First-principles data

crystal & symmetry & case & method & remark & result \\
\hline
GeSi5 & I-4m2 & under uniaxial strain of -3% in the [110] direction, other dimensions fixed & LDA & doubtful: the gap is so narrow that the bands may be crossed or inverted & calculated smallest direct gap 0.413 eV \\
FI3K2V & Immm & - & AM05 & - & formation energy -1.52 eV per atom \\
RuSiZr & Pnma & - & PET-OMAD-S (machine-learned potential) & without LO-TO splitting & highest zone-center phonon frequency 396 cm⁻¹ \\
Mg2ZrS4 & C2/m & - & r²SCAN & - & density 2.763 g/cm³; mean distance to the nearest neighbour 2.473 Å; lattice constant a 13.53 Å; lattice constant b 3.913 Å; lattice constant c 6.311 Å; β of the conventional cell 105.3 ° \\
Al6Cu2Pt3Rh & I4mm & +2% isotropic strain within the (001) plane & r²SCAN & - & density of states within about 0.4 eV of the Fermi level 0.339 states/eV per atom; mean in-plane stress, positive in tension 4.002 GPa \\
BaBe2Sb2 & I4/mmm & - & MACE-MPA-0 (machine-learned potential) & doubtful: the cell is unstable against strain in DFT & bulk modulus 56 GPa \\
Ga2AlNSb2 & Imm2 & - & PET-MAD-S 1.6 (machine-learned potential) & without LO-TO splitting & highest zone-center phonon frequency 537 cm⁻¹ \\
CrO3Zn & R-3 & - & r²SCAN+rVV10 & - & formation energy -1.95 eV per atom \\
YGaCO & R-3m & - & r²SCAN & without LO-TO splitting & highest zone-center phonon frequency 666 cm⁻¹ \\
NbPt3 & Pm-3m & - & HSE06 & - & elastic constant C44 63.11 GPa; Poisson's ratio (Hill average) 0.390; longitudinal speed of sound in a polycrystal 4.477 km/s; transverse speed of sound in a polycrystal 1.900 km/s; elastic Debye temperature 256.4 K \\
Ca4F4SSe & C2/m & - & LDA & - & mean electron effective mass 0.54 electron masses \\
InGaP2 & P3m1 & -1.5% uniaxial strain along [1-100] & GFN1-xTB (tight binding) & - & energy relative to the unstrained cell 1.541 meV/atom; uniaxial stress, positive in tension -1.356 GPa \\
SrZn2F6 & C2/m & - & LDA & doubtful: it includes the strain energy of another functional's geometry & formation energy -3.02 eV per atom \\
In6SbAs5 & Cm & - & PBEsol & - & volume 29.6 Å³ per atom \\
HfN3NbV & Cm & - & PET-OMAD-S (machine-learned potential) & - & formation energy -1.40 eV per atom \\
ordered Ba0.5Sr0.5Mg2Ag3 & P6/mmm & +1.5% isotropic strain within the (10-10) plane & PBEsol & doubtful & energy relative to the unstrained cell 3.161 meV/atom \\